DFT results

According to DFT-PBEsol, monoclinic YSc₂In₃N₆ in C2/m (+1.5% biaxial strain in the (010) plane) has a harmonic mean of the directional hole effective masses of 0.553 m_0, an E(ε) − E(0) of 6.097 meV per atom and an average in-plane normal stress (+ tensile, − compressive) of 5.567 GPa.